Computed values

1. SrYF5 [C2/c], La on Sr's site, in the growth that favours it most: r2SCAN with HSE06 band edges formation energy with Fermi level at valence band top (charge +1) -7.37 eV, formation energy with Fermi level at valence band top (charge 0) 0.89 eV, formation energy with Fermi level at valence band top (charge -1) 9.61 eV
2. double perovskite O6SbSr2Y, v_Sr center, in the growth environment that most promotes this defect: r2SCAN with HSE06 band edges formation energy with Fermi level at valence band top (charge +4) 2.87 eV, formation energy with Fermi level at valence band top (charge +2) 3.15 eV, formation energy with Fermi level at valence band top (charge +1) 3.14 eV, formation energy with Fermi level at valence band top (charge -1) 5.00 eV, formation energy with Fermi level at valence band top (charge -2) 6.48 eV